According to optB88-vdW//rev-vdW-DF2, CH<sub>3</sub>N(CH<sub>3</sub>)CH<sub>2</sub>CN(CH)CH<sub>3</sub> on the mixed aluminum/cobalt-terminated CoAl (110) surface (remark: the same calculation in rev-vdW-DF2 missed its lab check) has a formation energy w.r.t. CH<sub>4</sub>(g) + NH<sub>3</sub>(g) + H<sub>2</sub>(g) of 5.50 eV.
According to rev-vdW-DF2, CCHC adsorbed on Ru(0001) precovered with 3.9 CO per nm² (1.02 nm² cell) (remark: this method missed its lab check on clean surfaces) has a formation energy relative to CH<sub>4</sub>(g) and H<sub>2</sub>(g) of 3.29 eV and a shift in adsorption energy vs. the clean surface (positive if weaker) of 0.03 eV.
According to optB88-vdW//rev-vdW-DF2, MoCp(NO) adsorbed on Mo(110) (remark: the same calculation in rev-vdW-DF2 missed its lab check) has a reaction energy of formation from solid molybdenum and the gases CH<sub>4</sub>, NH<sub>3</sub>, H<sub>2</sub>O and H<sub>2</sub> of 4.77 eV.
According to r²SCAN, Cl on O's site in amorphous In-Ga-Zn oxide (In:Ga:Zn = 1:3:2) (at an O site originally bonded to Ga at 1.82 Å, Ga at 1.88 Å, Zn at 1.94 Å, Fermi level at the conduction band minimum, against ½Cl2 and ½O2) (remark: a learned potential made the glass; not checked against measurements; one site in one model; the ion has left its site, so it's more like an interstitial near a neutral vacancy) has an energy required to form the defect in charge state -1 of 2.98 eV.
At the HISS level, oxygen vacancy near the a-Al<sub>2</sub>O<sub>3</sub>/a-InGaZn<sub>4</sub>O<sub>7</sub> interface (with the Fermi level at the a-InGaZn<sub>4</sub>O<sub>7</sub> VBM and O<sub>2</sub> molecules as reference state, 3.8 Å into a-InGaZn<sub>4</sub>O<sub>7</sub> from interface 2, bonds to 1 gallium, 1 indium and 1 zinc) (remark: one site in one model; not checked against measurements) shows a formation energy of the +1 charge state of 2.29 eV and a formation energy of the 0 charge state of 4.10 eV.
According to HISS, V_O near the Al<sub>2</sub>O<sub>3</sub>/4H-SiC(0001) interface (3.4 Å into the amorphous Al2O3 from interface 1, the Si face, (0001), of 4H-SiC against Al2O3, at a site bonded to 3 Al, Fermi level at the VBM of 4H-SiC, against O2 molecules) (remark: one site in one model; includes a wider rearrangement of the stack; not converged with the cell's size; not checked against measurements) has a formation energy of the +1 charge state of 5.91 eV.
At the RPBE//rev-vdW-DF2 level, Ru(cyclo[CCHCHCHCHCH])(chd) adsorbed on Al-terminated RuAl(100) (chd: 1,3-cyclohexadiene) (remark: the same calculation in rev-vdW-DF2 missed its lab check) shows a formation energy referenced to solid Ru and gas-phase CH<sub>4</sub> and H<sub>2</sub> of 14.43 eV.
According to RPBE//rev-vdW-DF2, the C(CH<sub>3</sub>)CH<sub>2</sub>CH<sub>2</sub>CHCH ring adsorbed on Al/Sc-terminated Al<sub>3</sub>Sc(111) (remark: the same calculation in rev-vdW-DF2 missed its lab check) has a formation energy relative to CH<sub>4</sub>(g) and H<sub>2</sub>(g) of 6.69 eV.
According to r²SCAN, N occupying the oxygen site in amorphous 5:1:6 In-Ga-Zn oxide (site mean, E<sub>F</sub> set to the CBM, μ values = ½E(N<sub>2</sub>) and ½E(O<sub>2</sub>)) (remark: a learned potential made the glass; not checked against measurements, and a related check on crystals missed) has an energy required to form the defect in charge state +1 of 5.02 eV and an energy required to form the defect in charge state -1 of 4.39 eV.
At the HSE level, a C vacancy near the interface of SiO2 on the polar faces of 4H-SiC (0.6 Å into the 4H-SiC from interface 2, the C face, (000-1), of 4H-SiC against SiO2, at a site bonded to 4 Si, Fermi level at the VBM of 4H-SiC, against graphite) (remark: one site in one model; not checked against measurements) shows a formation energy of the 0 charge state of 4.43 eV, a formation energy of the -1 charge state of 7.38 eV and a formation energy of the -2 charge state of 10.56 eV.
According to r²SCAN, O interstitial defect in a low-density amorphous InGaZnO<sub>4</sub> network (5.24 g cm⁻³) (at a site where it rests at charge 0 as a peroxide ion, with O bonded to Ga at 1.94 Å, Ga at 1.97 Å, and O bonded to Zn at 1.97 Å, In at 2.34 Å, Fermi level at the conduction band minimum, against ½O2) (remark: a learned potential made the glass; not checked against measurements, and a related check on crystals missed; one site in one model; includes a lasting rearrangement of the glass) has an energy required to form the defect in charge state -2 of -0.75 eV.
According to rev-vdW-DF2, SiHF on Si-terminated CoSi<sub>2</sub>(111) (remark: this method missed its lab check) has a formation energy w.r.t. HF(g) + SiH<sub>4</sub>(g) + H<sub>2</sub>(g) of -1.96 eV.